Simulation summary

We ran HSE06 ΔSCF on r²SCAN+rVV10 geometries on a Ta atom (bonded to 5 F, and to 3 O of the surface) of intact adsorbed TaF5 on amorphous Al2O3 surface at a coverage of 7.2 OH per nm² (coverage 0.90 × 10¹⁴ cm⁻²) (remark: its lab check passed, but had no case like this; one small patch, and a learned potential made the glass; the surface is metastable, as it has a lower form; its calibration, in a metal, may not carry over; a bond of the surface opens; less sure for a transition metal in a compound) and found that its Ta 4f7/2 XPS binding energy referred to the vacuum level of the surface before adsorption and calibrated to a single measured peak is 32.83 eV.
When a surface Ta atom (bonded to 5 N, and to O of the adsorbate; 0.5 Å below the adsorbate-free surface's top heavy atom; one of 2 alike) beside reacted H2O2 (split into 2 × OH (on Ta)) on clean (100) facet of the cubic polymorph of TaN (distorted structure) (coverage 0.65 × 10¹⁴ cm⁻²) is calculated with RPBE ΔSCF on r²SCAN+rVV10 geometries (remark: its lab check passed, but had no case like this; the thin slab distorts; the surface is metastable, as it has a lower form; the slab is probably too thin, so it may be 0.4 eV off; its calibration, in a metal, may not carry over; other products may be lower), the Ta 4f7/2 binding energy (referenced to the Fermi level, calibrated to one measured line) is 24.00 eV.